Calculated properties

Task: estimate the hybrid DFT (HSE06) result for AgAsLi2S4 [I-4, tetragonal].
Answer: calculated band gap E_g 2.64 eV